{"compound": "polar orthorhombic (Pca21) Hf0.5Zr0.5O2 with Ba on 6.25% of the cation sites and compensating vacancies on 3.12% of the O sites", "system": "(001) film at -2% biaxial strain, one quasi-random Hf15Zr15Ba2O62 cell, single domain, axis 1 the long one and 3 along the polarization as counted from fluorite", "method": "r²SCAN+rVV10", "remark": "not checked against measurements", "elastic constant C44 [GPa]": 90, "elastic constant C55 [GPa]": 90, "elastic constant C66 [GPa]": 123}